Computed values

1. Al substituting for Mo at the coincidence interface of tetragonal MoSi2(110) with Ti(0001), one solute atom per 0.71 nm², matched at 4:9 surface cells, rotated by 0.1°, Ti strained by 2.8% and 2.5%: DFT-r2SCAN (remark: not checked against measurements; an idealized interface, with no sites tried inside the Ti; the conductor would break within itself first) free-surface segregation energy from a substitutional site in bulk MoSi$_{2}$, solute on the Ti fracture surface (negative if bound) -2.03 eV